C1 N2 Ta2 W1 (space group Pm), +1.2% strain applied along the [001] axis; r²SCAN+rVV10; theoretical electronic band gap 0.0 eV
lanthanum aluminium oxide (LaAlO3) (space group P6_3/mmc); HSE06@PBE; theoretical electronic band gap 5.1 eV [experiment: LaAlO3 (perovskite): band gap = 5.6 eV (d-state bandgap)]
Pt1 Ru3 (space group Pm-3m); PBE+SOC; theoretical electronic band gap 0.0 eV
Ga2Al2SbAs3 (space group Cm); HSE06@PBE; theoretical electronic band gap 1.2 eV